Calculated properties

[r2SCAN+rVV10] H-covered Al(111) at a coverage of 4.8 H atoms/nm², starting from the clean surface, 0.83 nm² surface cell (remark: a rebuilt layer, which a real surface needn't reach): mean Bader charge before the modification, lifted surface Al bonded to 3 H of the added atoms = 0.01 e, final mean Bader charge on lifted surface Al with 3 bonds to added H = 2.00 e, pre-modification mean bond distance of intact back bonds to Al for lifted surface Al coordinated by 3 added H = 2.820 Å, Al–Al distance following modification, averaged over the intact back bonds of a lifted surface Al carrying 3 added H = 2.611 Å
[r2SCAN+rVV10] wurtzite ZnO(0001) hydroxylated with 5.6 bridging OH per nm², after adsorption of 7.4 HCl per nm², 1.08 nm² surface cell (remark: a rebuilt layer, which a real surface needn't reach; the polar slab has an unscreened field): avg. Bader partial charge prior to modification, surface O binding 1 added H = -1.28 e, mean net atomic charge (Bader) after modification, surface O with 1 added H neighbors = -1.24 e, initial mean bond distance to back-bonded Zn neighbors, intact bonds, for surface O that takes up 1 added H = 1.966 Å, mean O–Zn back-bond length after modification, intact back bonds of surface O bonded to 1 added H = 2.053 Å
[r2SCAN+rVV10] initially adsorbate-free monoclinic HfO₂(001) (restructured, HF uptake of 17.1 molecules nm⁻²), 1.05 nm² surface cell (remark: a rebuilt layer, which a real surface needn't reach): avg. Bader partial charge prior to modification, surface O binding 1 added H = -1.35 e, mean net atomic charge (Bader) after modification, surface O with 1 added H neighbors = -1.31 e, initial mean bond distance to back-bonded Hf neighbors, intact bonds, for surface O that takes up 1 added H = 2.158 Å, mean O–Hf back-bond length after modification, intact back bonds of surface O bonded to 1 added H = 2.184 Å
[r2SCAN+rVV10] AlN(10-10), with one NH2 on each top Al and one H on each top N, after replacing 4.3 NH2 per nm² by F, 0.93 nm² surface cell: avg. Bader partial charge prior to modification, surface Al binding 1 added F = 2.51 e, mean net atomic charge (Bader) after modification, surface Al with 1 added F neighbors = 2.53 e, initial mean bond distance to back-bonded N neighbors, intact bonds, for surface Al that takes up 1 added F = 1.898 Å, mean Al–N back-bond length after modification, intact back bonds of surface Al bonded to 1 added F = 1.884 Å
[r2SCAN+rVV10] N-covered Cu(110) at a coverage of 16.7 N atoms/nm², starting from the clean surface, 0.72 nm² surface cell (remark: a rebuilt layer, which a real surface needn't reach; the slab may be too thin): avg. Bader partial charge prior to modification, surface Cu binding 2 added N = 0.00 e, mean net atomic charge (Bader) after modification, surface Cu with 2 added N neighbors = 0.49 e, starting mean length of the surviving Cu–Cu back bonds at surface Cu to which 2 added N will be bonded = 2.513 Å, mean Cu–Cu back-bond length after modification, intact back bonds of surface Cu bonded to 2 added N = 2.648 Å
[r2SCAN+rVV10] silicon (100)-(2×1) with a single hydrogen on each dimer atom, after adsorbing 0.8 HCl per square nanometre, 1.18 nm² surface cell (remark: a rebuilt layer, which a real surface needn't reach): avg. Bader partial charge prior to modification, surface Si binding 1 added Cl = 0.68 e, mean net atomic charge (Bader) after modification, surface Si with 1 added Cl neighbors = 0.61 e, starting mean length of the surviving Si–Si back bonds at surface Si to which 1 added Cl will be bonded = 2.373 Å, mean Si–Si back-bond length after modification, intact back bonds of surface Si bonded to 1 added Cl = 2.377 Å
[r2SCAN+rVV10] fluorinated β-Ga₂O₃(010) (rearranged, terminal + bridging F) with 5.8 HF/nm² adsorbed, 1.37 nm² surface cell (remark: a rebuilt layer, which a real surface needn't reach): avg. Bader partial charge prior to modification, surface O binding 1 added H = -1.31 e, mean net atomic charge (Bader) after modification, surface O with 1 added H neighbors = -1.29 e, initial mean bond distance to back-bonded Ga neighbors, intact bonds, for surface O that takes up 1 added H = 1.898 Å, mean O–Ga back-bond length after modification, intact back bonds of surface O bonded to 1 added H = 1.888 Å
[r2SCAN+rVV10] initially bare rutile-phase TiO₂(110) with O replaced by Cl (2 Cl per O) at an areal density of 2.6 O nm⁻², 1.15 nm² surface cell (remark: a rebuilt layer, which a real surface needn't reach; sensitive to the slab's thickness): avg. Bader partial charge prior to modification, surface Ti binding 1 added Cl = 2.33 e, mean net atomic charge (Bader) after modification, surface Ti with 1 added Cl neighbors = 2.30 e, initial mean bond distance to back-bonded O neighbors, intact bonds, for surface Ti that takes up 1 added Cl = 1.973 Å, mean Ti–O back-bond length after modification, intact back bonds of surface Ti bonded to 1 added Cl = 1.969 Å
[r2SCAN+rVV10] rearranged surface-fluorinated m-ZrO₂(1̄11) slab bearing F, with HF adsorbed at an areal density of 4.5 nm⁻², 1.33 nm² surface cell (remark: a rebuilt layer, which a real surface needn't reach): mean Bader charge before the modification, lifted surface Zr bonded to 2 F of the added atoms = 2.73 e, final mean Bader charge on lifted surface Zr with 2 bonds to added F = 2.85 e, mean length of the intact back bonds to F before the modification (lifted surface Zr bonded to 2 F of the added atoms) = 2.236 Å, mean length of the intact back bonds to F after the modification (lifted surface Zr bonded to 2 F of the added atoms) = 2.149 Å
[r2SCAN+rVV10] F-bearing a-Al₂O₃ in a rearranged geometry after 1:2 exchange of O for F at 5.4 O sites/nm², 1.11 nm² surface cell (remark: a rebuilt layer, which a real surface needn't reach; one patch of a glass that a learned potential made): avg. Bader partial charge prior to modification, surface Al binding 1 added F = 2.59 e, mean net atomic charge (Bader) after modification, surface Al with 1 added F neighbors = 2.60 e, bond distance before modification, averaged over the intact back bonds to the F and O neighbors of surface Al that goes on to bind 1 added F = 1.790 Å, bond distance averaged over the intact back bonds from surface Al carrying 1 added F to its F and O neighbors, after modification = 1.810 Å
[r2SCAN+rVV10] MgO(100) slab with 0.7 HCl per nm² adsorbed on its originally bare surface, 1.41 nm² surface cell: avg. Bader partial charge prior to modification, surface Mg binding 1 added Cl = 1.74 e, mean net atomic charge (Bader) after modification, surface Mg with 1 added Cl neighbors = 1.75 e, initial mean bond distance to back-bonded O neighbors, intact bonds, for surface Mg that takes up 1 added Cl = 2.094 Å, mean Mg–O back-bond length after modification, intact back bonds of surface Mg bonded to 1 added Cl = 2.171 Å
[r2SCAN+rVV10] hydroxylated α-cristobalite SiO₂(101) (4.9 single silanols/nm²) after adsorption of 1.2 HCl/nm², 1.63 nm² surface cell: avg. Bader partial charge prior to modification, surface Si binding 1 added Cl = 3.35 e, mean net atomic charge (Bader) after modification, surface Si with 1 added Cl neighbors = 3.30 e, initial mean bond distance to back-bonded O neighbors, intact bonds, for surface Si that takes up 1 added Cl = 1.619 Å, mean Si–O back-bond length after modification, intact back bonds of surface Si bonded to 1 added Cl = 1.610 Å
[r2SCAN+rVV10] initially clean beta-Si₃N₄(101̄0) with 3 O substituted for 2 N at each of 4.5 × 10¹⁴ sites/cm², 1.32 nm² surface cell (remark: a rebuilt layer, which a real surface needn't reach; the slab may be too thin): avg. Bader partial charge prior to modification, surface Si binding 1 added O = 3.18 e, mean net atomic charge (Bader) after modification, surface Si with 1 added O neighbors = 3.25 e, initial mean bond distance to back-bonded N neighbors, intact bonds, for surface Si that takes up 1 added O = 1.712 Å, mean Si–N back-bond length after modification, intact back bonds of surface Si bonded to 1 added O = 1.736 Å
[r2SCAN+rVV10] I-covered Pt(111) at a coverage of 7.5 I atoms/nm², starting from the clean surface, 0.80 nm² surface cell (remark: a rebuilt layer, which a real surface needn't reach; r2SCAN+rVV10's magnetism here may be an artefact): avg. Bader partial charge prior to modification, surface Pt binding 1 added I = -0.05 e, mean net atomic charge (Bader) after modification, surface Pt with 1 added I neighbors = -0.04 e, starting mean length of the surviving Pt–Pt back bonds at surface Pt to which 1 added I will be bonded = 2.783 Å, mean Pt–Pt back-bond length after modification, intact back bonds of surface Pt bonded to 1 added I = 2.777 Å
[r2SCAN+rVV10] amorphous InGaZnO₄ with 6.0 S-for-O substitutions per nm² on its originally clean surface, 1.16 nm² surface cell (remark: a rebuilt layer, which a real surface needn't reach; one patch of a glass that a learned potential made): avg. Bader partial charge prior to modification, surface Ga binding 1 added S = 1.93 e, mean net atomic charge (Bader) after modification, surface Ga with 1 added S neighbors = 1.77 e, initial mean bond distance to back-bonded O neighbors, intact bonds, for surface Ga that takes up 1 added S = 1.868 Å, mean Ga–O back-bond length after modification, intact back bonds of surface Ga bonded to 1 added S = 1.861 Å
[r2SCAN+rVV10] S-covered Ni(111) at a coverage of 6.4 S atoms/nm², starting from the clean surface, 0.62 nm² surface cell (remark: its electronic state is in doubt): avg. Bader partial charge prior to modification, surface Ni binding 1 added S = -0.04 e, mean net atomic charge (Bader) after modification, surface Ni with 1 added S neighbors = 0.15 e, starting mean length of the surviving Ni–Ni back bonds at surface Ni to which 1 added S will be bonded = 2.446 Å, mean Ni–Ni back-bond length after modification, intact back bonds of surface Ni bonded to 1 added S = 2.453 Å